Within r2SCAN with semicore states, a Zn atom (bonded to 4 O at 1.91 to 2.07 Å) in amorphous InGaZnO4 of low density (4.75 g/cm³) (defect-free, quenched sample 7) (remark: such values missed their lab check; a learned potential made the glass) is found to have a nuclear quadrupole coupling constant C_Q of ⁶⁷Zn of -20.3 MHz.